First-principles data

amorphous In-Ga-Zn oxide (In:Ga:Zn = 5:1:6), O atom (bonded to 1 Ga and 2 Zn; to 1 In, 1 Ga and 2 Zn without the defect; 3.75 Å from the defect) at an O vacancy holding one H (charge -1; as H on metal; the missing O was bonded to 2 In and 2 Zn; nearest metals Zn at 2.0 Å, Zn at 2.1 Å, In at 2.1 Å, In at 2.3 Å and In at 3.7 Å) by DFT (r2SCAN) (remark: such values missed their lab check; a learned potential made the glass; metals trap two of the electrons, and in HSE06 such forms are almost never as stable as charge +1; includes a lasting rearrangement of the glass) => ¹⁷O quadrupolar coupling constant C_Q 4.28 MHz, quadrupole asymmetry parameter η 0.33